Calculated properties

| Crystal | System | Functional | R_Sb–O [angstrom] | R_Sb–Br [angstrom] | Angle between the Sb–Br and Sb–O bonds [deg] |
|---|---|---|---|---|---|
| gaseous SbOBr⁺ | doublet, cation of: bromooxoantimony | ωB97X-D3(BJ) | 1.905 | 2.374 | 92 |